First-principles data

A N antisite on the B site adjacent to a B vacancy defect in hexagonal BN was studied in PBE0 (remark: N_B–v_B(+2) may not be converged), where its (2+/1+) double donor level above the valence band equals 1.52 eV.

Within r2SCAN+rVV10 with HSE06 band edges, Cd vacancy in MgCd3Se4 [P-43m] is found to have a (1-/2-) double acceptor level above the valence band of 1.23 eV and a (1-/2-) double acceptor level below the conduction band of 0.81 eV.

Within DFT-HSE06, a Ti-on-Al substitution in CaAl2SiO6 [Cc] (site 4a at 0.3 0.4 0.97) is found to have a (1+/0) donor level above the valence band of 4.77 eV and a donor ionization energy (1+/0) of 1.87 eV.

Within DFT-r2SCAN, a Be-on-Al substitution in 2H-AlN is found to have an acceptor ionization energy (0/1-) of 0.52 eV.

Nb on Mo's site in WMoS4 [P-6m2] was studied in DFT-HSE06, where its acceptor ionization energy (0/1-) equals 0.09 eV and its (0/1-) acceptor level below the conduction band equals 1.28 eV.

Within DD-RSH-CAM, a S vacancy defect in SrAgSF [P4/nmm] (remark: further charges may be stable; The perfect crystal gains by a distortion that a defect or a carrier set off in another calculation, so it is probably unstable at 0 K, and these numbers are for the undistorted form) is found to have a (2+/1+) double donor level above the valence band of 1.44 eV, a (2+/1+) double donor level below the conduction band of 1.69 eV, a (1+/0) donor level above the valence band of 1.51 eV and a donor ionization energy (1+/0) of 1.61 eV.

Within DD-RSH-CAM, a Te vacancy defect in Mg4Te3S [Pmn21] (site 2a at 0 0.16 0.61) is found to have a (2+/0) transition level above the valence band of 2.43 eV, a (2+/0) transition level below the conduction band of 1.60 eV, an acceptor ionization energy (0/1-) of 3.39 eV, a (0/1-) acceptor level below the conduction band of 0.64 eV, a (1-/2-) double acceptor level above the valence band of 3.78 eV and a (1-/2-) double acceptor level below the conduction band of 0.25 eV.

Within DFT-HSE06, a Cl-on-O substitution in brownmillerite-type Sr2In2O5 (site 8c at 0.14 0.08 0.44) is found to have a (1+/0) donor level above the valence band of 2.28 eV, a donor ionization energy (1+/0) of 0.03 eV, an acceptor ionization energy (0/1-) of 2.28 eV and a (0/1-) acceptor level below the conduction band of 0.03 eV.

A Hf antisite on the Lu site in Lu4Hf3O12 [P-1] (site 2i at 0.39 0.7 0.87) was studied in DFT-HSE06, where its (1+/1-) transition level above the valence band equals 5.45 eV and its (1+/1-) transition level below the conduction band equals 0.75 eV.

A Cl-on-S substitution in K2ZnSb(SH)S3 [P-1] (site 2i at 0.01 0.8 0.29) was studied in DFT-HSE06, where its (1+/0) donor level above the valence band equals 2.03 eV, its donor ionization energy (1+/0) equals 1.66 eV, its acceptor ionization energy (0/1-) equals 2.33 eV and its (0/1-) acceptor level below the conduction band equals 1.36 eV.

Within DFT-HSE06, a Mg antisite on the Cu site in Cu2MgO4 [I41/a] (remark: further charges may be stable) is found to have a (1+/1-) transition level above the valence band of 1.13 eV and a (1+/1-) transition level below the conduction band of 0.99 eV.

A Nb-on-Hf substitution adjacent to a H interstitial in monoclinic HfO2 was studied in DFT-r2SCAN, where its (2+/1+) double donor level above the valence band equals 2.93 eV, its (1+/0) donor level above the valence band equals 2.59 eV, its acceptor ionization energy (0/1-) equals 3.60 eV and its (1-/2-) double acceptor level above the valence band equals 4.27 eV.